Compound & Symmetry & Functional & Remark & Bulk modulus [GPa] \\
\hline
ordered InSe$_{0.5}$S$_{0.5}$ & Pmn2$_1$, no. 31 & GGA-PBEsol & doubtful: it relaxed to a cell whose proportions differ from the given one's by over 8% & 33 \\
ZrCo4P2 & P42/mnm & PET-OMat-S (machine-learned potential) & - & 211 \\